trigonal ordered MoS1.75Te0.25 (space group P3m1, trigonal), Fe(Mo) defect (site 4 of 4), on 1 of 12 sublattice sites; r2SCAN+D3(BJ); cell parameter a 3.199 Å; lattice parameter c 25.20 Å; average distance from the dopant site to its 6 nearest neighbors 2.520 Å; ΔV_atom/V_atom -0.455 %
L12 AuCu3 (space group Pm-3m, cubic), Be(Au) defect, on 1 of 8 sublattice sites; r²SCAN; cell parameter a 3.712 Å; average distance from the dopant site to its 12 nearest neighbors 2.534 Å; ΔV_atom/V_atom -1.933 %
InVO4-V, Zn(In) defect, on 1 of 4 sublattice sites; r²SCAN; cell parameter a 4.677 Å; lattice parameter b 5.666 Å; lattice parameter c 4.913 Å; average distance from the dopant site to its 6 nearest neighbors 2.141 Å; ΔV_atom/V_atom -1.251 %
monoclinic KIBr6 (space group C2/m, monoclinic), Ba(K) defect, on 1 of 4 sublattice sites; PBEsol; cell parameter a 8.389 Å; lattice parameter b 11.37 Å; lattice parameter c 6.483 Å; average distance from the dopant site to its 6 nearest neighbors 3.288 Å; ΔV_atom/V_atom -2.832 %
trigonal Sr6RhGa2 (space group P31m, trigonal), In(Ga) defect, on 1 of 6 sublattice sites; r²SCAN; cell parameter a 8.993 Å; lattice parameter c 4.442 Å; average distance from the dopant site to its 9 nearest neighbors 3.550 Å; ΔV_atom/V_atom 1.240 %
trigonal Ag2Cu3Al2 (space group P3m1, trigonal), In(Al) defect (site 3 of 4), doped with 6.25% indium; r²SCAN; cell parameter a 2.802 Å; lattice parameter c 29.74 Å; average distance from the dopant site to its 12 nearest neighbors 2.740 Å; ΔV_atom/V_atom 1.005 %
tetragonal RbLiZnSe2 (space group I-4m2, tetragonal); PBEsol; cell parameter a 4.113 Å; lattice parameter c 13.98 Å; crystallographic density Dx 4.435 g cm⁻³; mean distance to the closest neighbouring atom 2.720 Å; average bond length from Zn to its 4 closest atoms 2.509 Å
Ta3Ru (space group P4/mmm), Fe substituting for Ru, 1 in 8; PBEsol; cell parameter a 3.180 Å; lattice parameter c 6.484 Å; average distance from the dopant site to its 8 nearest neighbors 2.720 Å; ΔV_atom/V_atom -0.479 %